DFT results

* bare Cu(111) slab, Mo atom (in Cl3Mo; bonded to 3 Cl, and to 4 Cu of the surface) of the adsorbed product of the step MoCl4* → MoCl3* + Cl* (earlier: MoCl5 dissociates at its bond to Cl), θ = 1.14 nm⁻²: r2SCAN ΔSCF on r2SCAN+rVV10 geometries (remark: not checked against measurements; the product may have lower forms; about the mean of a spin-split line; less sure for a transition metal in a compound) vacuum-referenced Mo 3d5/2 binding-energy shift from Mo bonded to 6 C in gas-phase molybdenum hexacarbonyl (using the adsorbate-free surface's work function) -2.11 eV, initial-state part of the Mo 3d5/2 shift (relative to Mo bonded to 6 C in gaseous hexacarbonylmolybdenum, after adding the adsorbate-free surface's work function) 1.05 eV, final-state (screening) part of the Mo 3d5/2 shift (relative to Mo bonded to 6 C in gaseous hexacarbonylmolybdenum, after adding the adsorbate-free surface's work function) -3.16 eV